Calculations on LuMgAlO$_4$ (Pnma) with HSE yield a magnetization M of 0.00 μ_B/atom.
Calculations on K$_4$CdAs$_2$ (R$\bar{3}$m) (start: r²SCAN) with G0W0 from r²SCAN yield a G0W0-corrected r2SCAN minimum direct band gap of 1.84 eV and a difference between the direct and fundamental band gaps (G0W0 from r2SCAN) of 0.09 eV.